DFT results

HSE06 on r2SCAN geometries run on Ga2O3 in the amorphous state, Ga atom (bonded to 5 O; 3.71 Å from the defect) at an O vacancy with one H 2.4 Å away (charge -1; as H on metal; the missing O was bonded to 4 Ga; the metals nearest to the vacant site are Ga at 1.2 Å, Ga at 1.5 Å, Ga at 3.2 Å, Ga at 3.4 Å and Ga at 3.4 Å) (remark: such values missed their lab check; a learned potential made the glass; metals trap two of the electrons) finished: NQCC C_Q for Ga-71 = 7.4 MHz
HSE06 on r2SCAN geometries run on amorphous Ga-Zn-O with Ga:Zn = 1:1, Ga atom (bonded to 4 O; 3.46 Å from the defect) at an O vacancy (charge 0; the missing O was bonded to 2 Ga and 1 Zn; nearest metals Ga at 1.6 Å, Zn at 1.7 Å, Ga at 2.8 Å, Zn at 3.0 Å and Ga at 3.2 Å) (remark: such values missed their lab check; a learned potential made the glass) finished: NQCC C_Q for Ga-71 = 17.5 MHz
DFT (r2SCAN) run on amorphous In-Ga-Zn oxide (In:Ga:Zn = 1:2:1), Ga atom (bonded to 5 O at 1.86 to 1.96 Å), defect-free, quenched sample 5 (remark: such values missed their lab check; a learned potential made the glass) finished: NQCC C_Q for Ga-71 = 8.0 MHz, electric-field-gradient (EFG) asymmetry η = 0.65
LAK on r2SCAN geometries run on amorphous Ga-Zn-O with Ga:Zn = 1:2, Ga atom (bonded to 4 O; 3.76 Å from the defect) at interstitial H (charge -1; as a hydroxyl; nearest metals Zn at 2.4 Å, Zn at 2.4 Å, Zn at 2.7 Å, Zn at 2.9 Å and Ga at 3.3 Å) (remark: such values missed their lab check; a learned potential made the glass; metals trap two of the electrons, and in HSE06 such forms are almost never as stable as charge +1; includes a lasting rearrangement of the glass) finished: NQCC C_Q for Ga-71 = 9.3 MHz
LAK on r2SCAN geometries run on amorphous In-Ga oxide (In:Ga = 1:2), Ga atom (bonded to 5 O; 3.54 Å from the defect) at an O vacancy (charge 0; the missing O was bonded to 3 Ga; nearest metals Ga at 1.6 Å, Ga at 1.7 Å, Ga at 2.3 Å, Ga at 2.9 Å and Ga at 3.1 Å) (remark: such values missed their lab check; a learned potential made the glass) finished: NQCC C_Q for Ga-71 = 13.9 MHz
HSE06 on r2SCAN geometries run on amorphous indium gallium zinc oxide with an atomic ratio of In:Ga:Zn = 2:3:1, Ga atom (bonded to 4 O; 3.92 Å from the defect) at interstitial H (charge -1; as H on metal; nearest metals Ga at 1.5 Å, Ga at 2.5 Å, Ga at 2.7 Å, In at 2.9 Å and In at 3.2 Å) (remark: such values missed their lab check; a learned potential made the glass; usually not the lowest form at this charge) finished: NQCC C_Q for Ga-71 = 11.7 MHz
LAK on r2SCAN geometries run on amorphous In-Ga-Zn oxide (In:Ga:Zn = 1:4:1), Ga atom (bonded to 5 O; to 4 O without the defect; 3.12 Å from the defect) at an O vacancy holding one H (charge +1; as H on metal; the missing O was bonded to 2 Ga and 1 Zn; nearest metals Zn at 1.6 Å, Ga at 1.7 Å, Ga at 3.1 Å, Ga at 3.1 Å and Ga at 3.3 Å) (remark: such values missed their lab check; a learned potential made the glass) finished: NQCC C_Q for Ga-71 = -11.3 MHz
LAK on r2SCAN geometries run on amorphous In-Ga-O with In:Ga = 1:5, Ga atom (bonded to 5 O; 3.11 Å from the defect) at interstitial H (charge -1; as H on metal; nearest metals Ga at 1.5 Å, In at 2.2 Å, Ga at 2.7 Å, Ga at 3.1 Å and Ga at 3.2 Å) (remark: such values missed their lab check; a learned potential made the glass; usually not the lowest form at this charge) finished: NQCC C_Q for Ga-71 = 7.7 MHz
HSE06 on r2SCAN geometries run on amorphous Ga-Zn-O with Ga:Zn = 5:1, Ga atom (bonded to 4 O; 2.73 Å from the defect) at an O vacancy (charge +2; the missing O was bonded to 3 Ga; nearest metals Ga at 2.6 Å, Ga at 2.7 Å, Ga at 2.8 Å, Ga at 3.0 Å and Ga at 3.4 Å) (remark: such values missed their lab check; a learned potential made the glass) finished: NQCC C_Q for Ga-71 = -20.2 MHz
LAK on r2SCAN geometries run on amorphous indium gallium zinc oxide with an atomic ratio of In:Ga:Zn = 3:2:1, Ga atom (bonded to 4 O; 3.27 Å from the defect) at an O vacancy (charge +2; the missing O was bonded to 4 In; nearest metals In at 2.4 Å, In at 2.4 Å, In at 2.6 Å, In at 2.7 Å and Ga at 3.3 Å) (remark: such values missed their lab check; a learned potential made the glass; includes a lasting rearrangement of the glass) finished: NQCC C_Q for Ga-71 = 32.1 MHz
LAK on r2SCAN geometries run on amorphous Ga-Zn-O with Ga:Zn = 2:1, Ga atom (bonded to 4 O; 3.74 Å from the defect) at interstitial H (charge -1; as H on metal; nearest metals Ga at 1.7 Å, Zn at 1.8 Å, Ga at 2.2 Å, Zn at 3.0 Å and Ga at 3.1 Å) (remark: such values missed their lab check; a learned potential made the glass; usually not the lowest form at this charge) finished: NQCC C_Q for Ga-71 = 13.2 MHz
LAK on r2SCAN geometries run on amorphous indium gallium zinc oxide with an atomic ratio of In:Ga:Zn = 4:1:1, Ga atom (neighbours O at 1.80, 1.85 and 1.89 Å; H at 1.64 Å; nearest metal In at 3.36 Å; 1.64 Å from the defect) at interstitial H (charge -1; as H on metal; nearest metals Ga at 1.6 Å, In at 2.0 Å, In at 3.1 Å, In at 3.3 Å and In at 3.4 Å) (remark: such values missed their lab check; a learned potential made the glass; usually not the lowest form at this charge; includes a lasting rearrangement of the glass; the sign means little, as η is near 1) finished: NQCC C_Q for Ga-71 = 12.1 MHz, electric-field-gradient (EFG) asymmetry η = 0.96